We ran LAK on Nb₃In (space group Cmmm) and found that its electronic DOS in a window of about ±0.2 eV centered on the Fermi energy is 0.900 states/eV per atom and its mean carrier speed at the Fermi energy is 4.417 10⁵ m/s.

When Y₃AlO (space group Pm3̄m) is calculated with LDA (VWN), the electronic DOS in a window of about ±0.2 eV centered on the Fermi energy is 0.581 states/eV per atom.